Computed values

cubic Pd [Fm-3m], interstitial argon atom, minimum-energy Ar_Pd kick-out configuration, Ar adjacent to 13 Pd, Pd host atoms displaced from lattice sites; DFT (r2SCAN) (remark: run without spin, though r2SCAN would give the crystal moments); Bader charge of Ar: -0.06 e; Bader volume of Ar: 15.3 Å³